Calculated properties

Within r²SCAN on r²SCAN+rVV10 geometries, free-standing wz-ZnO(10-10) (bulk space group P6_3mc, thickness of 6 cation layers) (2×1 cell, bare, doped with 1 In for Zn and 1 N for O per 34 Å² cell, dopants in the outermost cation layer) (remark: the same calculation in r2SCAN+rVV10 missed its lab check) is found to have a segregation energy from the film's middle (negative if favorable) of -0.529 eV per In. Within DFT-r2SCAN, extra F atom at an interstitial site near the amorphous HfO2/amorphous InGa3Zn2O8 interface (5.4 Å into the amorphous InGa3Zn2O8 from interface 1, bonded to 1 Ga at charge +1, bonded to 2 Zn at charge -1) (remark: one site in one model; includes a wider rearrangement of the stack; involves a charge at which the stack's own anions bond to each other; the defect moves or rebonds away from this site; the same calculation in HSE06 missed its lab check) is found to have an effective correlation energy U (charge 0) of -1.41 eV. Within ωB97M-V/SMD//B3LYP-D4, the aqueous Zn(OH)(H2O)2-SH + HBr reaction (Zn–S cleavage, ZnS cluster model) (3 further explicit waters, etchant at 1 mol/L, its parts already together, direct path with no adduct) (remark: this method missed its lab check; includes the metal's uptake of water; the metal may hold too few waters) is found to have an electronic energy of the reactant complex relative to the separated reactants of -132.0 kJ/mol, an electronic energy of the transition state relative to the separated reactants (Zn-Br forms and Zn-S breaks) of -84.3 kJ/mol and an electronic energy of the product complex relative to the separated reactants of -88.4 kJ/mol. Within PBEsol (partly with r²SCAN force constants) + T-matrix and Boltzmann transport, a substitutional Cr impurity in germanium (Ge) (neutral, 2 unpaired electrons, 1e20 defects/cm³) (remark: the same calculation in r2SCAN missed its lab check; leaves out scattering by the defect's spin or reorientation; from a small supercell, whose images affect the defect strongly; the host's gap nearly or wholly closes in this functional; sensitive to a small gap between the defect's levels) is found to have a lattice thermal conductivity at 300 K (free paths limited by boundaries to 20 nm) of 5.66 W/(m K), a lattice thermal conductivity at 300 K (free paths limited by boundaries to 100 nm) of 10.3 W/(m K) and a lattice thermal conductivity at 300 K (free paths limited by boundaries to 1000 nm) of 16.9 W/(m K). An O atom (bonded to 2 Ga and 1 Zn; 3.67 Å from the defect) at interstitial H (charge -1; as H on metal; nearest metals Ga at 1.5 Å, Ga at 2.6 Å, Ga at 2.8 Å, Ga at 3.1 Å and Zn at 3.1 Å) in amorphous oxide of Ga and Zn in the atomic ratio 2:1 was studied in LAK on r²SCAN geometries (remark: such values missed their lab check; a learned potential made the glass; usually not the lowest form at this charge; includes a lasting rearrangement of the glass), where its quadrupole coupling C_Q of ¹⁷O equals 5.26 MHz. Within rev-vdW-DF2, an ordered monolayer of the amine C10H6F17N (R-NH2 → RNH2*, R = 1H,1H,2H,2H-perfluorodecyl) on unpassivated (110) face of rutile-structured SnO2 (3.11 molecules per nm², 2 per cell) (remark: sensitive to the slab's thickness) is found to have a number of gauche bonds in the tails of 0 per cell, a mean number of bonds to the surface of 1 per molecule and a mean bond length from the molecule's N to the surface's Sn of 2.29 Å. An In atom (bonded to 5 O at 2.09 to 2.21 Å) in amorphous oxide of In and Zn in the atomic ratio 5:1 (defect-free, quenched sample 6) was studied in r²SCAN with semicore states (remark: such values missed their lab check, which had only other elements; a learned potential made the glass; the sign means little, as η is near 1), where its quadrupole coupling C_Q of ¹¹⁵In equals 173 MHz. The Sc-N pair (Sc_Ga–N_i) in gallium mononitride (GaN) (charge +1, Cs symmetry, local vibrational mode: the 2nd highest of 2, in a phonon gap) was studied in DFT-r2SCAN, where its share of the mode's kinetic energy (on the defect's N) equals 0.34, its share of the mode's kinetic energy (on an N 1.26 Å from the defect's N) equals 0.34, its share of the mode's kinetic energy (on a Sc 2.10 Å from the defect's N) equals 0.09, its share of the mode's kinetic energy (on a Ga 1.91 Å from the defect's N) equals 0.07 and its angle of the motion from the c axis (for the defect's N) equals 50 degrees. Within RPBE//rev-vdW-DF2, SiH2Cl adsorbed on Si-terminated IrSi(011) (axes b < a < c) precovered with 4.4 PF3 per nm² (1.57 nm² cell) (remark: the same calculation in rev-vdW-DF2 missed its lab check on clean surfaces) is found to have a formation energy (against SiH4(g), HCl(g) and H2(g)) of -0.03 eV and a change in adsorption energy from the clean surface (positive if weaker) of 1.61 eV. Within RPBE on r²SCAN+rVV10 geometries, one Zn adatom on free-standing monolayer 1T-PtSe2 with one Pt vacancy (remark: the same calculation in r2SCAN+rVV10 missed its lab check; may not be converged; the highest hop lies on one face, not in the crossing) is found to have an energy relative to the free atom (at the transition state for passing through) of 0.46 eV and an energy relative to an adatom on the pristine sheet (at the transition state for passing through) of -0.01 eV. An O atom (bonded to 4 Zn at 1.93 to 2.07 Å) in amorphous oxide of Ga and Zn in the atomic ratio 1:2 (defect-free, quenched sample 4) was studied in LAK on r²SCAN geometries (remark: such values missed their lab check; a learned potential made the glass), where its quadrupole coupling C_Q of ¹⁷O equals -1.58 MHz. The band of the symmetric Ru-Al stretch of Al bonded to eight Al and Ru (mixed with the motion of the slab's own bonds; one mode per cell) at the reacting site after the step RuCp2 → Ru(C5H5)* + C5H5* on bare Al(111) surface (1.1 nm² cell) was studied in rev-vdW-DF2 (remark: the product may have lower forms), where its mean length of the stretching bonds equals 2.385 Å. the aqueous equilibrium [Ce(H2O)8]³⁺ + CH4N2O ⇌ [Ce(CH4N2O)(H2O)7]³⁺ + H2O (ligand, in any protonation state: urea) was studied in r²SCAN-D4/SMD//B3LYP-D4 with no outer waters (remark: the same calculation in ωB97M-V/SMD missed its lab check; the method's mean absolute error on like measurements is 10.1 log units; Ce's f orbital was held fixed, which can move it by several kJ/mol), where its log10 of the binding constant at 25 °C equals 0.9. Within DFT-PBEsol, the band of the antisymmetric Mo-N stretch of NH bonded to three Mo (the lower in wavenumber of 2 such; one mode per cell) at the reacting site after the step NH2* → NH* + H* (earlier: NH2 is adsorbed alone) on bare Mo(110) surface (1.1 nm² cell) (remark: the product may have lower forms) is found to have a mean length of the stretching bonds of 2.094 Å. a parallel bilayer of H-WTe2 on GaS in AbbA AbA stacking (sites lettered from the bottom, anions in capitals, strained to a common lattice) was studied in optB86b-vdW (remark: not checked against measurements), where its electrostatic potential step (vacuum above minus below) equals 2.3 mV. Within DFT-HSE06, V_Ga near the interface of an Al2O3 layer on the As-terminated In0.5Ga0.5As(001) surface (5.4 Å into the In0.5Ga0.5As from interface 1, the upper As-terminated (001) face of In0.5Ga0.5As against Al2O3, at a site bonded to 4 As) (remark: one site in one model; the defect moves or rebonds away from this site; this method missed its lab check) is found to have an effective correlation energy U (charge +2) of -0.44 eV.